Q: What does r2SCAN-D4//ωB97X-D3(BJ) give for the gas-phase ion-pair formation e⁻ + Mo(CO)5(CNMe) → Mo(CO)4(CNMe)⁻ + CO⁺ + e⁻ (CNMe: methyl isocyanide) (remark: not checked against measurements)?
A: The thermochemical threshold energy at 0 K is 13.90 eV.

Q: What does B2GP-PLYP-D3(BJ)//ωB97X-D3(BJ) give for the gas-phase dissociative ionization e⁻ + CH3OO → O2⁺ + CH3 + 2 e⁻ (parent molecule: methylperoxyl radical) (remark: not checked against measurements)?
A: The thermochemical threshold energy at 0 K is 13.33 eV.

Task: estimate the r2SCAN-D4//ωB97X-D3(BJ) result for the gas-phase dissociative ionization e⁻ + WClBr2 → WBr2⁺ + Cl + 2 e⁻ (remark: not checked against measurements).
Answer: thermochemical threshold energy at 0 K 12.26 eV

Q: What does r2SCAN-D4//ωB97X-D3(BJ) give for dissociative electron ionisation of an isolated InHCl2 molecule into InHCl⁺, atomic chlorine and 2 outgoing electrons (remark: not checked against measurements)?
A: The thermochemical threshold energy at 0 K is 11.36 eV.

Task: estimate the ωB97M-V//ωB97X-D3(BJ) result for the gas-phase dissociative ionization e⁻ + PFCl → PCl + F⁺ + 2 e⁻ (remark: not checked against measurements).
Answer: thermochemical threshold energy at 0 K 22.36 eV

Task: estimate the B2GP-PLYP-D3(BJ)//ωB97X-D3(BJ) result for gas-phase negative ion formation via e⁻ + CrO2Cl → CrOCl⁻ + O (remark: not checked against measurements; the double hybrid and the other functionals disagree; spin-contaminated).
Answer: thermochemical threshold energy at 0 K 1.51 eV

Task: estimate the B2GP-PLYP-D3(BJ)//ωB97X-D3(BJ) result for the gas-phase dissociative ionization e⁻ + Pt(acac) → Pt + acac⁺ (rearranged) + 2 e⁻ (acac: acetylacetonato) (remark: not checked against measurements; a ground state's spin is unsure).
Answer: thermochemical threshold energy at 0 K 11.28 eV

Q: What does ωB97M-V//ωB97X-D3(BJ) give for the gas-phase ion-pair formation e⁻ + Me2C=CH2 → CH3C(CH2)2⁺ + H⁻ + e⁻ (parent molecule: isobutene) (remark: not checked against measurements)?
A: The thermochemical threshold energy at 0 K is 10.79 eV.